DFT results

Task: estimate the r2SCAN result for monoclinic In3AlN4 (#8).
Answer: hydrostatic piezoelectric strain constant 0.4 pC/N, largest shear component of the piezoelectric tensor d_ij 9.6 pC/N and largest squared coupling factor of the thickness-shear mode 6.4 %

Q: What does r2SCAN give for Sr3Zr2O7 (Cmc21)?
A: The theoretical density is 5.21 g/cm3, the E_compound − E_competing phases is 7 meV atom⁻¹ and the cohesive energy of the solid is 6.54 eV atom⁻¹.